RPBE predicts that Cd4S3O (Pm-3m) (remark: doubtful: the cell and its end members may not have kept one structure) has an enthalpy of mixing ΔH_mix from the Fm-3m end members CdO and CdS of 105.1 meV atom⁻¹.